First-principles data

crystal  space group  system  method  remark  result
La6Ag2Zn  #164  (10-10)-oriented surface, 14.1 Å thick  HSE06 hybrid DFT  doubtful  N(E) within ~0.2 eV of EF 0.827 states/eV per atom
Hf2Zr2NbN5  #107  (110)-oriented surface, 9.0 Å thick  vdW-DF3-opt1  -  N(E) within ~0.2 eV of EF 0.304 states/eV per atom
Pd4As  #114  -  DFT-LDA  -  N(E) within ~0.2 eV of EF 0.594 states/eV per atom
LaRhGa  #189  -  MS-PBEl  -  N(E) within ~0.2 eV of EF 0.808 states/eV per atom
Ti6CrGa5  Immm  (001) surface, 12.0 Å film  DFT (PBEsol)  -  N(E) within ~0.2 eV of EF 1.012 states/eV per atom
SrCa4Mg  -  slab cut parallel to the (110) plane, ~8 Å thick, indexed on the ordered crystal's axes, outermost Ca replaced by La  DFT-LDA  -  N(E) within ~0.2 eV of EF 1.560 states/eV per atom
SnTe5  #10  (100)-oriented surface, 16.4 Å thick  r²SCAN+D3(BJ)-ATM  -  N(E) within ~0.2 eV of EF 0.666 states/eV per atom
In8Se  I4/mmm  (100) surface, 11.3 Å film  DFT (PBEsol)  doubtful  N(E) within ~0.2 eV of EF 0.445 states/eV per atom
CaY2Au2CuIn3  #38  (110)-oriented surface, 7.1 Å thick  DFT (PBEsol)  doubtful  N(E) within ~0.2 eV of EF 0.548 states/eV per atom
Mg3Zn2Sn  #123  (110)-oriented surface, 11.7 Å thick  PBEsol+D3(BJ)  -  N(E) within ~0.2 eV of EF 0.385 states/eV per atom
YPt2Cu2  #139  (100)-oriented surface, 3.7 Å thick  HSE12s  doubtful  N(E) within ~0.2 eV of EF 0.443 states/eV per atom
Y5Cu4Ga  P4/mmm  (110) surface, 4.9 Å film  DFT (PBEsol)  doubtful  N(E) within ~0.2 eV of EF 1.224 states/eV per atom
Sr2Au3Ga6  #189  (10-10)-oriented surface, 20.3 Å thick  HSE06 hybrid DFT  -  N(E) within ~0.2 eV of EF 0.327 states/eV per atom
CoNi2Al4  #12  (100)-oriented surface, 13.1 Å thick  WC  -  N(E) within ~0.2 eV of EF 0.373 states/eV per atom
MgNb2Ir3  P4/mmm  -  r2SCAN meta-GGA  -  N(E) within ~0.2 eV of EF 0.768 states/eV per atom
Ta4TiC5  Immm  (010) surface, 8.8 Å film  vdW-DF-C09  -  N(E) within ~0.2 eV of EF 0.311 states/eV per atom
Zr5In3  Fmmm  (110) surface, 5.1 Å film  HSE06 hybrid DFT  -  N(E) within ~0.2 eV of EF 0.772 states/eV per atom
SrRuGa  #129  (101)-oriented surface, 3.8 Å thick  HSEsol  -  N(E) within ~0.2 eV of EF 0.319 states/eV per atom
Ca2NiCuSn4  #38  (010)-oriented surface, 6.5 Å thick  HSE06 hybrid DFT  -  N(E) within ~0.2 eV of EF 0.414 states/eV per atom
RuNi2Cu2  R-3m  (10-11) surface, 8.8 Å film  vdW-DF3-opt1  -  N(E) within ~0.2 eV of EF 1.181 states/eV per atom
PdPtGe  P3m1  (11-20) surface, 6.1 Å film  HSE06 hybrid DFT  -  N(E) within ~0.2 eV of EF 0.338 states/eV per atom
HfAuIn  Cmcm  (001) surface, 5.1 Å film  r2SCAN meta-GGA  -  N(E) within ~0.2 eV of EF 0.746 states/eV per atom
MgYPdAu  -  (110) film, about 12 Å thick, with Ag for the outermost Au  HSE06 hybrid DFT  -  N(E) within ~0.2 eV of EF 0.539 states/eV per atom
Ru3Pt5  #123  -  r2SCAN meta-GGA  -  N(E) within ~0.2 eV of EF 1.262 states/eV per atom
USn3  Pm-3m  -  r2SCAN meta-GGA  not the ground state  N(E) within ~0.2 eV of EF 0.947 states/eV per atom; Fermi velocity averaged over the Fermi surface 4.103 10⁵ m/s
NaCl-type NpTe  -  (110)-oriented surface, 6.5 Å thick  DFT (PBEsol)  -  N(E) within ~0.2 eV of EF 4.394 states/eV per atom; electron spin polarization in an energy window around EF 88.20 %; largest atomic spin magnetic moment 4.037 Bohr magnetons
TaPt3Ni  #15  (001)-oriented surface, 8.9 Å thick  HSE12s  -  N(E) within ~0.2 eV of EF 0.669 states/eV per atom
La3CoAl3Si2  #189  (10-10)-oriented surface, 18.4 Å thick  SCAN+rVV10  -  N(E) within ~0.2 eV of EF 0.467 states/eV per atom
Hf4GaSnN2  P-6m2  -  WC  -  N(E) within ~0.2 eV of EF 0.386 states/eV per atom
ScAuAg  I4mm  -  r²SCAN+SOC  -  N(E) within ~0.2 eV of EF 0.352 states/eV per atom; Fermi velocity averaged over the Fermi surface 5.638 10⁵ m/s
SrPd2InSn  -  (100) film, about 9 Å thick (on the ordered crystal's own axes)  HSEsol  -  N(E) within ~0.2 eV of EF 0.480 states/eV per atom
WSTe  #216  (110)-oriented surface, 9.0 Å thick  DFT (PBEsol)  -  N(E) within ~0.2 eV of EF 0.527 states/eV per atom